Computed values

r2SCAN + spin-orbit coupling gives holes in orthorhombic BaMgS2 (space group Pmmn) a thermopower at 300 K for a doping level of 1e+18 cm⁻³ of 485 uV/K, a thermopower at 300 K for a doping level of 1e+19 cm⁻³ of 295 uV/K, a thermopower at 300 K for a doping level of 1e+20 cm⁻³ of 161 uV/K and a thermopower at 300 K for a doping level of 1e+21 cm⁻³ of 104 uV/K.

r2SCAN+U gives triclinic NiMn2SnO6 (space group P1) (remark: without LO-TO splitting) a highest optical phonon frequency at Γ of 630 cm⁻¹.

HSE06 + spin-orbit coupling gives holes in monoclinic BiTeO4 (space group Cc) a thermopower at 300 K for a doping level of 1e+18 cm⁻³ of 659 uV/K, a thermopower at 300 K for a doping level of 1e+19 cm⁻³ of 461 uV/K, a thermopower at 300 K for a doping level of 1e+20 cm⁻³ of 265 uV/K and a thermopower at 300 K for a doping level of 1e+21 cm⁻³ of 89 uV/K.

r2SCAN+U+rVV10 gives monoclinic CsTi2Cl7 (space group P2/c) (at 300 K) a lattice thermal conductivity (k_L) of 0.97 W m⁻¹ K⁻¹, an isotopically pure lattice thermal conductivity of 0.98 W m⁻¹ K⁻¹, a κ_ph with boundary scattering for 100 nm grains of 0.80 W m⁻¹ K⁻¹, a phononic thermal diffusivity of 0.65 mm²/s, a volumetric specific heat at constant volume of 1.49 MJ/(m³ K) and an anharmonic linewidth/frequency (heat-capacity-weighted, %) of 2.8.

r²SCAN gives trigonal Y6Al2SiS14 (space group P3) an avg. on-site spring constant k of Y of 120 N/m, an avg. on-site spring constant k of Al of 174 N/m, an avg. on-site spring constant k of Si of 313 N/m and an avg. on-site spring constant k of S of 134 N/m.

r2SCAN + spin-orbit coupling gives holes in cubic Ca4P2Se (space group Fd-3m) a thermopower at 900 K for a doping level of 1e+18 cm⁻³ of 870 uV/K, a thermopower at 900 K for a doping level of 1e+19 cm⁻³ of 674 uV/K, a thermopower at 900 K for a doping level of 1e+20 cm⁻³ of 475 uV/K and a thermopower at 900 K for a doping level of 1e+21 cm⁻³ of 275 uV/K.

r²SCAN gives monoclinic Ge(SeO3)2 (space group P21/c) (at 600 K) a lattice thermal conductivity (k_L) of 4.7 W m⁻¹ K⁻¹, an isotopically pure lattice thermal conductivity of 4.8 W m⁻¹ K⁻¹, a κ_ph with boundary scattering for 100 nm grains of 3.6 W m⁻¹ K⁻¹, a phononic thermal diffusivity of 1.8 mm²/s, a volumetric specific heat at constant volume of 2.65 MJ/(m³ K) and an anharmonic linewidth/frequency (heat-capacity-weighted, %) of 3.0.

r²SCAN gives orthorhombic BaSrMgAs2 (space group Cmc21) a refractive index n_a (E ∥ a) of 2.791, a n (E ∥ b) of 2.773 and a refractive index for light polarized along the c axis of 2.789.